Simulation summary

According to SOGGA, Hg5ZnS2Te4 (P3m1, No. 156) (with the lattice vectors of Cd5ZnS2Te4) has a polycrystalline shear modulus in the Voigt-Reuss-Hill approximation of 14.23 GPa, a Hill-averaged Young's modulus of 39.10 GPa, a single-crystal elastic constant C11 of 74.50 GPa, a single-crystal elastic constant C12 of 40.13 GPa, a single-crystal elastic constant C13 of 37.95 GPa and a single-crystal elastic constant C33 of 86.12 GPa.
At the PET-OMAD-S (machine-learned potential) level, Ca2LaCuSe4 (Cmmm, No. 65) shows a polycrystalline shear modulus in the Voigt-Reuss-Hill approximation of 11.80 GPa, a Hill-averaged Young's modulus of 32.76 GPa, a νH of 0.388, a longitudinal wave velocity of the polycrystalline aggregate of 3.539 km s⁻¹, a speed of sound (shear waves, polycrystal) of 1.515 km s⁻¹ and an elastic Debye temperature θD of 176.4 K.
At the PET-OMAD-S (machine-learned potential) level, Au2AgCu2In2 (C2/m, No. 12) shows a polycrystalline shear modulus in the Voigt-Reuss-Hill approximation of 20.84 GPa, a Hill-averaged Young's modulus of 58.23 GPa, a νH of 0.397, a longitudinal wave velocity of the polycrystalline aggregate of 3.158 km s⁻¹, a speed of sound (shear waves, polycrystal) of 1.304 km s⁻¹ and an elastic Debye temperature θD of 172.1 K.
According to SevenNet-l3i5 (machine-learned potential), Ti5Co4Pt (P4/mmm, No. 123) has a polycrystalline shear modulus in the Voigt-Reuss-Hill approximation of 29.44 GPa, a Hill-averaged Young's modulus of 83.06 GPa, a single-crystal elastic constant C11 of 192.4 GPa, a single-crystal elastic constant C12 of 141.8 GPa, a single-crystal elastic constant C13 of 142.5 GPa and a single-crystal elastic constant C33 of 164.6 GPa.
At the r2SCAN level, KHgF3 (Pm-3m, No. 221) shows a polycrystalline shear modulus in the Voigt-Reuss-Hill approximation of 13.61 GPa, a Hill-averaged Young's modulus of 37.97 GPa, a single-crystal elastic constant C11 of 103.9 GPa, a single-crystal elastic constant C12 of 38.38 GPa and a single-crystal elastic constant C44 of 6.84 GPa.
At the PET-MAD-S 1.6 (machine-learned potential) level, CaCu2SiSe3Te (Ama2, No. 40) shows a polycrystalline shear modulus in the Voigt-Reuss-Hill approximation of 16.37 GPa, a Hill-averaged Young's modulus of 44.27 GPa, a max. Γ phonon freq. (computed cell) of 409.7 cm^-1, a relative energy taking the Cm atomic ordering with 54% unlike-species pairs as zero of 9.522 meV/atom, a νH of 0.352 and a longitudinal wave velocity of the polycrystalline aggregate of 3.873 km s⁻¹.
According to MACE-MPA-0 (machine-learned potential), Ni5Sn2 (P4/mmm) (on the lattice of Pt5Sn2) has a polycrystalline shear modulus in the Voigt-Reuss-Hill approximation of 16.98 GPa, a Hill-averaged Young's modulus of 39.92 GPa, a single-crystal elastic constant C11 of 40.18 GPa, a single-crystal elastic constant C12 of 1.15 GPa, a single-crystal elastic constant C13 of 14.76 GPa and a single-crystal elastic constant C33 of 49.02 GPa.
At the PBEsol level, TlGaF6 (R-3, No. 148) shows a polycrystalline shear modulus in the Voigt-Reuss-Hill approximation of 23.11 GPa, a Hill-averaged Young's modulus of 55.04 GPa, a single-crystal elastic constant C11 of 52.68 GPa, a single-crystal elastic constant C12 of 0.93 GPa and a single-crystal elastic constant C13 of 27.78 GPa.